Compound & Symmetry & Case & experimental value & Method & Remark & Calculated energy gap [eV] \\
\hline
Ga₂ZnSiO₆ & P-6m2 & under 2 GPa & - & hybrid DFT (HSE06) & - & 0.32 \\
InAu2Sb & P4/mmm & - & - & SCAN & - & 0.00 \\
HgZn4S5 & I-4 & - & - & DSH & - & 2.92 \\
MnVLaP₂ & I-4m2 & - & - & SCAN+rVV10 & doubtful & 0.00 \\
Fe3Si & Fm-3m & -3% uniaxial strain along [111] & unstrained Fe3Si (Fm-3m): band gap 0 eV (metallic, no gap) & PBEsol+DMFT & - & 0.00 \\
Bi₂Pb₅OSe & P4/mmm & - & - & hybrid DFT (HSE06) & - & 0.00 \\
Cd₂Cu₂Ba₂Te₅ & P1 & under 1.5 GPa & - & DD-RSH-CAM & - & 1.68 \\
Mo₂Gd₂O₇ & C2/m & - & - & DFT (PBEsol) & - & 0.00 \\
SnWO₄ & Pnna & shear strain of +3% between the [001] and [100] directions & unstrained SnWO4 (α, Pnna): band gap 1.7 eV (approximate) & hybrid DFT (HSE06) & - & 2.20 \\
MgPb3Se3Te & Pmm2 & - & - & DFT (r2SCAN) & - & 0.48 \\
AlB₄As₅ & Imm2 & - & - & hybrid DFT (HSE06) & - & 1.21 \\
CoMnF₆ & R-3 & - & - & WC & doubtful: the gap is so narrow that the bands may be crossed or inverted & 0.08 \\
PbCdF4 & P4/mmm & at 5 GPa & - & DFT (PBEsol) & - & 2.91 \\
Ga2SeS & P2/m & -0.5% uniaxial strain along [010] & - & hybrid DFT (HSE06) & - & 2.16 \\
SnZn₇ & Fm-3m & - & - & hybrid DFT (HSE06) & - & 0.00 \\
PbGeGa2F10 & C2 & - & - & DSH & - & 7.26 \\
CS₂ & Pnma & - & - & HSE06+D3 & - & 4.17 \\
Al₃Cu₂CoTaScLi & Pm & - & - & BEEF-vdW & - & 0.00 \\
Ti₃PbO₇ & P2₁/m & uniaxially strained by -1% along [100] & - & N12 & - & 1.91 \\
Ag₂Se₃ & R-3m & - & - & r2SCAN+D3(BJ)-ATM+SOC & - & 0.00 \\
Au₃RhHf₂ & P4mm & - & - & DFT (PBEsol) & - & 0.00 \\
MoW3Te8 & Pm & - & - & rVV10 & - & 0.00 \\
Ru₃Ta & I4/mmm & using the TaAl₃ cell parameters & - & OFR2 & - & 0.00 \\
fcc Ar & Fm-3m & at 6 GPa & Ar (fcc, Fm-3m) at ambient pressure: band gap 14.2 eV & sX-LDA & - & 10.41 \\